DFT results

B2 NiAl in Pm-3m, -1.5% biaxial strain in the (001) plane by revPBE (remark: doubtful) -> energy relative to the unstrained cell 1.909 meV/atom
RbCu4S3 in P4/mmm, +1.8% shear strain between [110] and [001] by PBE -> density of states within about 0.2 eV of the Fermi level 0.517 states/eV per atom, energy relative to the unstrained cell 0.314 meV/atom, shear stress 0.325 GPa